Simulation summary

| Formula | Symmetry | Method | Result |
|---|---|---|---|
| orthorhombic MgTeO$_4$ | Cmmm, No. 65 | r2SCAN | mean Bader charge (Mg) 1.77 e; mean Bader charge (Te) 3.42 e; mean Bader charge (O) -1.30 e |
| tetragonal Ru$_5$Pt$_4$ | I4/mmm, No. 139 | r2SCAN | mean Bader charge (Ru) 0.29 e; mean Bader charge (Pt) -0.36 e |
| SrCaSi3 | Cmcm | r2SCAN | mean Bader charge (Sr) 1.31 e; mean Bader charge (Ca) 1.33 e; mean Bader charge (Si) -0.88 e |
| ZnCo₃B₂ | C2/m, monoclinic | r2SCAN | mean Bader charge (Co) 0.11 e; mean Bader charge (Zn) 0.20 e; mean Bader charge (B) -0.27 e |